Calculated properties

With HSE, we obtain for Ag_Si in zircon (O4SiZr) an E_ZPL (electron capture, initial charge -1) of 3.66 eV, a relaxation energy for electron capture in charge state -1 of 0.89 eV, a mean phonon energy ħω for electron capture at q = -1 of 85 meV, a lower bound on the HR factor for electron capture at charge -1 of 10.5, a classical barrier for nonradiative electron capture in the -1 charge state of 2.16 eV and an Eem (radiative e⁻ capture, initial charge -1) of 2.77 eV.

With r2SCAN+rVV10, we obtain for initially adsorbate-free monoclinic WO3(001) after uptake of 0.9 HF per nm² (lateral cell area of 1.08 nm²) a mean net atomic charge (Bader) before modification, surface W that gains 1 added F neighbours of 3.13 e, a mean net atomic charge (Bader) after modification, surface W with 1 added F neighbours of 3.17 e, a pre-modification average W–O back-bond distance (bonds that remain unbroken) at surface W sites that bind 1 added F of 1.851 Å and a mean W–O back-bond length after modification, intact back bonds of surface W bonded to 1 added F of 1.862 Å.

Calculations on a C atom (bonded to H and 2 C; C-C 1.36 to 1.44 Å; one of 2 alike) of intact adsorbed MgCp2 on dried amorphous SiO2, with strained, exposed Si and 1.4 free OH per nm² (coverage 0.69 per nm²) with HSE06 ΔSCF on r2SCAN+rVV10 geometries (remark: not checked against measurements; one small patch, and a learned potential made the glass; the surface is metastable, as it has a lower form; partly dissociated, with a bond stretched by over 18%; at best metastable, as a reacted form is lower) yield a C 1s core-level shift (CLS) referenced to the C atom with H, 2 C and Mg neighbors in an isolated MgCp2 molecule of 0.78 eV.

With r2SCAN on HSE06 geometries, we obtain for the Zn_Sn–Sb_Sn center in rutile O2Sn (space group P4_2/mnm, no. 136) (charge 0, spin 1/2, about Cs symmetry, nucleus: Zn with 6 O at 2.05 to 2.27 Å, part of the defect, 2.27 Å from the atom with the most spin) (remark: the isotropic part lacks core polarization) a ⁶⁷Zn isotropic hyperfine interaction A_iso of -5.62 MHz and a ⁶⁷Zn anisotropic hyperfine constant b (A∥ = a + 2b) of -0.16 MHz.

Calculations on RuCp2 adsorbed on Ru(10-15) precovered with 11.8 H per nm² (simulation cell of 1.69 nm² in the surface plane) with RPBE//rev-vdW-DF2 (remark: the same calculation in rev-vdW-DF2 missed its lab check on clean surfaces; an adsorbate's ring lies on the surface, and has nearly left its metal) yield a chemisorption or physisorption energy (negative if bound) of 0.64 eV.

With DD-PBE0 on HSE06 geometries, we obtain for the Va_As–Be_Ga center in zinc-blende AsGa (space group F-43m, no. 216) (charge -1, spin 1/2, about Cs symmetry, nucleus: Ga with 4 As at 2.45 to 2.46 Å, 4.14 Å from the atom with the most spin) (remark: this charge is never the stable one; the isotropic part lacks core polarization) an A_iso(⁶⁹Ga) of 130 MHz and a b(⁶⁹Ga) (axial hf term, A∥ = a + 2b) of 5.41 MHz.

Calculations on Ca_i in anatase (O2Ti) (in the most stable geometry along its diffusion pathway) with r²SCAN (remark: a rival form or path lies close; not checked against measurements) yield a P_min (q = +2, EF at VBM), lowest principal value of the elastic dipole tensor Pij (P > 0 for expansion) of 8.3 eV, a median eigenvalue of Pij for q = +2 and EF = Ev (positive = lattice expansion) of 17.0 eV and a largest principal value of the elastic dipole tensor in charge state +2 with the Fermi level at the VBM (positive for lattice expansion) of 33.8 eV.

Calculations on a Ga atom (bonded to 4 O at 1.80 to 1.94 Å) (the higher in coupling of 2 such) in a-In-Ga-O (cation ratio In:Ga = 1:2) (defect-free quenched configuration #3) with r²SCAN (remark: such values missed their lab check; a learned potential made the glass) yield a ⁷¹Ga quadrupolar coupling constant C_Q of 22.4 MHz and an asymmetry parameter of the nuclear quadrupole interaction of 0.69.

Calculations on gas-phase ligand exchange between SiHF3 and SiH4 to form SiH2F2 and SiH3F with CCSD(T)//ωB97X-D3(BJ) (remark: not checked against measurements) yield an activation enthalpy ΔH‡ at 298 K for the singlet pathway from isolated reactants of 187.8 kJ mol⁻¹.

With r2SCAN+rVV10, we obtain for initially unpassivated silver (111) surface with nitrogen adsorbed to an areal density of 6.9 atoms/nm² (lateral cell area of 0.86 nm²) (remark: a rebuilt layer, which a real surface needn't reach) a mean q_Bader of added N (bound to 6 Ag, at least one of them > 0.6 Å above the N) of -1.08 e and a ⟨d(N–Ag)⟩ for added N with 6-fold Ag coordination and at least one bonded Ag more than 0.6 Å above it of 2.162 Å.

Calculations on a free-standing (101) slab of polar orthorhombic (Pca21) HfO2 with 8 cation layers (c is the polar axis, O adatoms bound as peroxide, 3 per 36 Å² on each surface) with r2SCAN+rVV10 (remark: not checked against measurements) yield a surface-normal component of the polar displacement at mid-thickness (cations vs. anions, toward the positive face) of 0.079 Å.

Calculations on the Cu_i–C_O center in α-Al2O3 (charge +1, spin 1, about C1 symmetry, nucleus: O with 4 Al at 1.85 to 2.15 Å and 1 Cu at 1.98 Å, 2.88 Å from the atom with the most spin) with DD-PBE0 on HSE06 geometries yield an isotropic part of the ¹⁷O hyperfine tensor of -19.6 MHz, an axial component of the ¹⁷O hyperfine tensor, (A∥ − A_iso)/2 of -6.38 MHz, a ¹⁷O quadrupolar coupling constant CQ of 1.37 MHz and a local spin population from Voronoi analysis of 0.064 electrons.

Calculations on surface reaction Si3H8* → SiH3SiH2* + SiH3* over Si-terminated tetragonal MoSi2(112) pre-covered by 2.4 adsorbed (CH3)3CN per square nanometre (simulation cell of 1.65 nm² in the surface plane) with r2SCAN+rVV10//rev-vdW-DF2 (remark: the same calculation in rev-vdW-DF2 missed its lab check on clean surfaces' barriers; the barrier may be too high, as the path starts above the reactants' lowest state; the layer rearranges into a higher form than its reference, and a lower one may exist; only an estimate, as no saddle converged; the clean surface's cell may differ in width) yield a TS energy shift, covered minus clean surface, gas-referenced of 1.10 eV.

Calculations on an In atom (with a share of the trapped electrons; neighbours O at 2.13, 2.19, 2.23, 2.30 and 2.47 Å; nearest metal Zn at 2.66 Å; 2.08 Å from the defect) at an O vacancy (charge 0; the missing O was bonded to 2 In, 1 Ga and 1 Zn; nearest metals Zn at 1.7 Å, In at 2.1 Å, In at 2.1 Å, Ga at 2.5 Å and In at 3.3 Å) in amorphous indium gallium zinc oxide with an atomic ratio of In:Ga:Zn = 1:2:1 with r²SCAN (remark: a learned potential made the glass) yield an excess s-electron population in the atomic sphere over that of the same atom in the absence of the defect of 0.11.

Calculations on the product-side complex on the gas-phase ligand-exchange pathway from HfI4 + In(CH3)3 to Hf(CH3)I3 + In(CH3)2I (multiplicity = 1) with ωB97X-D3(BJ) yield an entropy change from the isolated reactants at 298 K and 1 bar of -167.0 J/(mol K), an I–In distance for the extra bond between the two reactants of 2.84 Å, a Mayer bond order of the additional I–In bond between the two reactants of 0.52 and a q_Hirshfeld (first reactant fragment) of -0.02 e.

With r²SCAN, we obtain for a Ga atom (bonded to 4 O; 3.75 Å from the defect) at an O vacancy holding two H (charge 0; as two H on metals; the missing O was bonded to 2 Ga and 1 Zn; nearest metals Ga at 1.7 Å, Zn at 1.8 Å, Ga at 2.1 Å, Ga at 3.0 Å and Ga at 3.3 Å) in a-Ga-Zn-O (cation ratio Ga:Zn = 2:1) (remark: such values missed their lab check; a learned potential made the glass) a ⁷¹Ga quadrupolar coupling constant C_Q of 10.3 MHz and an asymmetry parameter of the nuclear quadrupole interaction of 0.85.

With LAK on r2SCAN geometries, we obtain for a Zn atom (bonded to 4 O; 3.84 Å from the defect) at interstitial H (charge -1; as H on metal; nearest metals Zn at 1.7 Å, Ga at 1.7 Å, Zn at 2.5 Å, Zn at 2.9 Å and Zn at 3.1 Å) in amorphous indium gallium zinc oxide with an atomic ratio of In:Ga:Zn = 1:3:6 (remark: such values missed their lab check; a learned potential made the glass; usually not the lowest form at this charge; the sign means little, as η is near 1) a nuclear quadrupole coupling constant C_Q of ⁶⁷Zn of 18.4 MHz.

With rev-vdW-DF2, we obtain for Sc(Me-amd)3 adsorbed on Al/Sc-terminated Al3Sc(111) precovered with 6.9 CH3 per nm² (2.03 nm² cell, Me-amd: N,N'-dimethylacetamidinate) a largest Sc-N bond length inside the adsorbate of 2.29 Å, a largest C-N bond length inside the adsorbate of 1.45 Å, a largest Sc-C bond length inside the adsorbate of 2.64 Å and a C–C bond length in the adsorbate of 1.51 Å.

With r²SCAN, we obtain for a Ga atom (bonded to 4 O at 1.83 to 1.91 Å) (the higher in coupling of 2 such) in amorphous Ga2O3 (defect-free, quenched sample 6) (remark: such values missed their lab check; a learned potential made the glass) a ⁷¹Ga quadrupolar coupling constant C_Q of 27.4 MHz and an asymmetry parameter of the nuclear quadrupole interaction of 0.35.

With harmonic transition-state theory on optB88-vdW//rev-vdW-DF2, we obtain for the reaction MoI4* + SiCl3* → MoI3* + SiCl3I* on the Si-terminated Mo5Si3(110) surface (remark: the same calculation in rev-vdW-DF2 missed its lab check on barriers; only an estimate, as no saddle converged) a log10 of the forward rate constant in s⁻¹ at 200 °C, per site at unit coverages of -12.4, a log10 of the forward rate constant in s⁻¹ at 300 °C, per site at unit coverages of -7.7, a log10 of the forward rate constant in s⁻¹ at 400 °C, per site at unit coverages of -4.4 and a log10 of the site-normalized backward rate constant in s⁻¹ at unit coverages, 300 °C of -11.0.

With HISS, we obtain for P_N in w-AlN (total spin moment of 1 μB in the +1 charge state and 0 μB in the 0 charge state) (remark: such values missed their lab check) a vertical transition energy for radiative electron capture, initial charge state +1 of 4.34 eV, a vertical optical ionization energy, electron to the conduction band, initial charge state 0 of 6.11 eV, a photon energy of vertical emission on hole capture at charge 0, if radiative of 0.50 eV and a vertical excitation energy from the VBM to the defect level, initial charge state +1 of 2.28 eV.

With RPBE on r2SCAN geometries, we obtain for vacancy-mediated migration of platinum in AlSc (space group Pm-3m, no. 221) (Al-substitutional, in a pair with V_Al, rich limits at Δμi = 0 or zero vacancy formation energy, whichever is reached first, without other compounds) (remark: the same calculation in r2SCAN missed its lab check; the whole cell distorts, so it may depend on the cell's size; an upper bound; diffusion in real samples may be far faster) an activation energy of diffusion with equilibrium vacancies, Sc-rich of 2.55 eV and an activation energy of diffusion with equilibrium vacancies, Al-rich of 3.42 eV.

With LAK on r2SCAN geometries, we obtain for a Ga atom (neighbours O at 1.83, 1.84 and 1.90 Å; nearest metal Ga at 3.17 Å; 1.62 Å from the defect) with the most spin in its sphere at an O vacancy (charge +1; the missing O was bonded to 1 In and 2 Ga; nearest metals Ga at 1.6 Å, In at 2.1 Å, Ga at 2.8 Å, In at 3.4 Å and Ga at 3.5 Å) in a-In-Ga-O (cation ratio In:Ga = 1:1) (remark: not checked against measurements; a learned potential made the glass; the isotropic part lacks core polarization) an a_iso for ⁶⁹Ga of 1429 MHz, a smallest-magnitude ⁶⁹Ga A-tensor principal value of 1363 MHz, a principal ⁶⁹Ga hyperfine coupling constant of intermediate magnitude of 1368 MHz and a principal ⁶⁹Ga hyperfine coupling constant of largest magnitude of 1557 MHz.

With HSE06 on r2SCAN geometries, we obtain for an O atom (bonded to 3 In and 1 Ga; 3.01 Å from the defect) at an O vacancy (charge +2; the missing O was bonded to 3 In and 1 Zn; nearest metals In at 2.2 Å, In at 2.4 Å, Zn at 2.7 Å, In at 2.7 Å and Zn at 2.9 Å) in amorphous indium gallium zinc oxide with an atomic ratio of In:Ga:Zn = 3:1:1 (remark: such values missed their lab check; a learned potential made the glass) a ¹⁷O quadrupole coupling constant (C_Q) of 1.30 MHz.